{"compound": "Ba2AgCuTe2F2", "space_group": "P-4m2", "method": "r2SCAN meta-GGA", "a [Å]": 4.502, "lattice parameter c [Å]": 9.511}
{"compound": "NiTa2O6", "space_group": "P42/mnm", "system": "Re substituting for Ni, 1 in 4", "method": "r2SCAN meta-GGA", "a [Å]": 4.782, "lattice parameter c [Å]": 8.976, "⟨d⟩ from the doped site to its 6 NNs [Å]": 2.070, "ΔV_atom/V_atom [%]": 1.097}